formula; theory; remark; result
Ni replacing one P atom in isolated phosphorene; rev-vdW-DF2; not checked against measurements; "formation energy when neutral (from fcc Ni and black P) 1.01 eV; formation energy of the neutral defect, with P referenced to the monolayer and other species to their elemental phases 1.11 eV"
F on S's site in free-standing monolayer MoS2 (2H) under 4% biaxial tension; rev-vdW-DF2; "a lower bound, as the guest's own compounds aren't counted; not checked against measurements"; "formation energy in charge state 0, Mo-rich conditions, with F in equilibrium with F2 gas -1.60 eV; formation energy in charge state 0, S-rich conditions, with F in equilibrium with F2 gas -0.33 eV"